Computed values

When Cu interstitial near the amorphous HfO<sub>2</sub>/amorphous In<sub>3</sub>GaZn<sub>2</sub>O<sub>8</sub> interface (amorphous In<sub>3</sub>GaZn<sub>2</sub>O<sub>8</sub> side of interface 2, depth 0.5 Å, bound to 4 O and 1 Zn in the +3 charge state, 2 O and 1 Zn in the +1 state) is calculated with DFT-HSE06 (remark: one site in one model; the glass itself may hold the carrier; includes a wider rearrangement of the stack; not converged with the cell's size), the ε<sub>vert</sub>(+3→+2) − E<sub>VBM</sub>(a-In<sub>3</sub>GaZn<sub>2</sub>O<sub>8</sub>) is 1.63 eV, the Franck-Condon shift in the final state of the +3 → +2 charge transition is 1.12 eV and the configuration coordinate displacement ΔQ for the +3/+2 transition is 2.9 amu^½ Å.